Crystal, Space group, Case, Theory, Remark, Result
intermetallic NbWCu₂Rh₂, "Imm2, #44", -, HSEsol, -, mean atomic volume 13.7 Å³ per atom
Sc3ZnO, Cmcm, -, r2SCAN meta-GGA, -, DOS within ~0.2 eV of E_F 0.500 states/eV per atom
Sr5N2Se2, C2/m, -1.5% biaxial strain in the (001) plane, HSE06 hybrid DFT, -, cell parameter a 14.01 Å; length of lattice vector b 4.958 Å; unit-cell parameter c 8.124 Å; density 4.433 g/cm³; mean NN distance 2.660 Å; shortest bond length from Se to its first coordination sphere 3.022 Å
intermetallic Pd₇Al, "I4/mmm, #139", ε_biax = -0.8% in the (001) plane, MACE-MPA-0 (machine-learned potential), -, strain energy E_s 0.721 meV/atom; mean in-plane stress (negative in compression) -0.982 GPa
ruthenium palladium arsenide (RuPdAs), "F4̄3m, #216", -, WC, doubtful: it includes the strain energy of another functional's geometry, formation energy from the elements -0.09 eV per atom
ordered Zn₀.₂Hg₀.₈Se₀.₄Te₀.₆, "I4̄m2, #119", cell parameters taken from CdHg₄Se₂Te₃, DFT (PBEsol), -, mean NN distance 2.720 Å; mean bond length between the Zn site and its 4 nearest neighbours 2.687 Å
CH₅NS₂, "Pc, #7", P = 4 GPa, rVV10, -, "calculated direct gap E_g,dir 1.109 eV"
hafnium zirconium platinum antimonide (Hf₃Zr₃PtSb₂), "P6̄2m, #189", ε_biax = +1% in the (0001) plane, MS-B86bl, -, mean atomic volume 21.6 Å³ per atom
calcium lead hydride (Ca₃PbH₂), "Cmcm, #63", -, r2SCAN meta-GGA, -, Voigt–Reuss–Hill shear modulus 26.62 GPa; aggregate Young's modulus Y (VRH) 64.32 GPa; Poisson's ratio (Hill) 0.208; polycrystalline longitudinal elastic wave velocity v_l 4.199 km/s; polycrystalline transverse sound velocity 2.549 km/s
palladium indium mercury selenide (Pd₁₀InHgSe₂), "I4/mmm, #139", -, OFR2, -, calculated band gap 0.00 eV
CaZn3In, I4mm, +1% biaxial strain in the (100) plane, DFT (PBEsol), -, mean atomic volume 20.3 Å³ per atom
strontium molybdenum selenide (SrMoSe₃), "Pm3̄m, #221", -, PBEsol+DMFT, -, calculated band gap 0.00 eV
barium copper selenide (BaCu₄Se₃), "Cmcm, #63", -, SevenNet-0 (machine-learned potential), -, formation energy from the elements -0.61 eV per atom
intermetallic MnTiMoCo, "P4mm, #99", -, PET-OMat-S (machine-learned potential), without LO-TO splitting, highest phonon wavenumber at q = 0 (without LO–TO splitting) 285 cm⁻¹
sulfur, "P3₂21, #154", "+4.5% (112̄0) biaxial strain, out-of-plane dimension fixed", B3LYP, -, "calculated direct gap E_g,dir 3.367 eV"
tungsten platinum sulfide (W₄PtS₁₀), "C2/m, #12", -, optB88-vdW, doubtful: it includes the strain energy of another functional's geometry, formation energy from the elements -0.82 eV per atom